PBEsol on HSE06 geometries predicts that an N vacancy with added F (charge 0; 0.4 Å into the GaN from the interface at the Ga face (0001) of GaN; nearest its centre are F at 0.0 Å, Ga at 1.9 Å and Ga at 2.0 Å) in a stack of (0001) GaN capped with Al2O3 (remark: atoms' shifts narrowly missed their lab check; one small model of the interface; the glass has partly ordered) has a defect-induced initial-state Ga 2p CLS of a single atom at 1.9 Å from the centre of the defect of 0.41 eV, a defect-induced initial-state Ga 2p CLS of a single atom at 2.0 Å from the centre of the defect of 0.53 eV, a defect-induced initial-state O 1s CLS of a single atom at 2.4 Å from the centre of the defect of -0.10 eV, a defect-induced initial-state O 1s CLS of a single atom at 2.5 Å from the centre of the defect of -0.09 eV, a defect-induced initial-state Ga 2p CLS of a single atom at 2.5 Å from the centre of the defect of 0.12 eV and a defect-induced initial-state Al 2p CLS of a single atom at 2.7 Å from the centre of the defect of 0.04 eV.